tetragonal TaPd₆Al (P4/mmm, No. 123), neutral tantalum monovacancy, cell size N_atoms = 32; LDA; density of states within about 0.4 eV of the Fermi level 0.600 states/eV per atom
Pd6TeS5 (R32); PBEsol; density of states within about 0.4 eV of the Fermi level 0.562 states/eV per atom
monoclinic CoAlSi (P2₁/m, No. 11); HLE17 (remark: doubtful: the average over energy may be far from the value at the Fermi level itself, and can even change the other way); density of states within about 0.4 eV of the Fermi level 0.455 states/eV per atom
trigonal Ta₃Nb₃W₂C₄ (P3m1, No. 156), neutral tantalum monovacancy (site 2 of 3), cell size N_atoms = 48; HSE03; density of states within about 0.4 eV of the Fermi level 0.358 states/eV per atom
monoclinic Hf₂TiN₃ (P2₁/m, No. 11); HSE06; density of states within about 0.4 eV of the Fermi level 0.287 states/eV per atom
orthorhombic Sn₂Cd₂PbSeTe₄ (Cmmm, No. 65); TPSS; density of states within about 0.4 eV of the Fermi level 0.164 states/eV per atom
cubic YMnNi₄ (F4̄3m, No. 216), calcium at the yttrium position, 1 of 4 replaced; HSE06; density of states within about 0.4 eV of the Fermi level 0.408 states/eV per atom; spin polarisation near the Fermi level -46.19 %; net spin moment of the cell 23.79 μB; largest spin moment on one atom 4.421 μB
monoclinic Zr₂Ta₂WC₅ (C2/m, No. 12), neutral zirconium monovacancy, cell size N_atoms = 30; vdW-DF3-opt1; density of states within about 0.4 eV of the Fermi level 0.274 states/eV per atom
tetragonal SrPdSb (I4₁md, No. 109), neutral strontium monovacancy, cell size N_atoms = 30; HSE06; density of states within about 0.4 eV of the Fermi level 0.418 states/eV per atom
tetragonal Sc₂AlSi₂ (P4/mbm, No. 127); MS-B86bl; density of states within about 0.4 eV of the Fermi level 0.358 states/eV per atom
hexagonal Ca₅Bi₃ (P6₃/mcm, No. 193), cadmium at the bismuth position, 1 of 12 replaced; HSE06; density of states within about 0.4 eV of the Fermi level 0.227 states/eV per atom
orthorhombic BaCd₂ (Imma, No. 74); HSEsol; density of states within about 0.4 eV of the Fermi level 0.644 states/eV per atom